Calculated properties

crystal & symmetry & case & method & remark & result \\
\hline
α-quartz silicon dioxide & P3_221, trigonal & palladium atom occupying a silicon lattice site, net spin 2 μB at charge 0 and 1 μB at charge -1, in a metastable form at charge -1 & r2SCAN & the spin is unsure; a lower state was found; such values missed their lab check & relaxation energy in charge state 0, from the equilibrium geometry of charge state -1 1.00 eV; dimensionless Huang–Rhys coupling constant S for the defect relaxing in charge state 0 from its charge -1 geometry 35; ħω_eff, charge state q = 0, along the 0/-1 configuration coordinate 21 meV; relaxation energy in charge state -1, from the equilibrium geometry of charge state 0 1.09 eV; dimensionless Huang–Rhys coupling constant S for the defect relaxing in charge state -1 from its charge 0 geometry 32; ħω_eff, charge state q = -1, along the 0/-1 configuration coordinate 25 meV \\
m-hafnia & - & iridium atom occupying a hafnium lattice site, net spin 0 μB at charge -5 and 1 μB at charge -6, in a metastable form at charge -5 & HSE06 & the same atoms are lower as another defect; an unsure charge correction; such values missed their lab check & relaxation energy in charge state -5, from the equilibrium geometry of charge state -6 1.39 eV; dimensionless Huang–Rhys coupling constant S for the defect relaxing in charge state -5 from its charge -6 geometry 47; ħω_eff, charge state q = -5, along the -5/-6 configuration coordinate 25 meV; ħω_eff, charge state q = -6, along the -5/-6 configuration coordinate 20 meV \\